Computed values

| crystal | space group | theory | remark | formation energy [eV/atom] |
|---|---|---|---|---|
| orthorhombic Ru1 Si1 Zr1 | Imm2 | LAK | doubtful: it includes the strain energy of another functional's geometry | -0.68 |
| BaAg2SnSe2Te2 | Fmm2 | DFT-PBEsol | - | -0.58 |
| orthorhombic Ag2 Ge1 S1 Se2 | Cmc2_1 | vdW-DF | doubtful: it includes the strain energy of another functional's geometry | -0.16 |
| CuPtNiGa | P4/nmm | DFT-HSE06 | - | -0.34 |
| trigonal Co8 Hf1 Mg3 | P3m1 | DFT-HSE06 | doubtful: it includes the strain energy of another functional's geometry | -0.08 |
| cubic Al1 Cu1 Pt1 Ti1 | F-43m | SevenNet-0 (machine-learned potential) | doubtful: it relaxed to a cell whose proportions differ from the given one's by over 8% | -0.75 |
| tetragonal Ba2 N1 Ru1 Zn1 | P4/mmm | r2SCAN+SOC | - | -0.33 |
| tetragonal Co1 Mo8 | I4/mmm | SevenNet-0 (machine-learned potential) | - | -0.01 |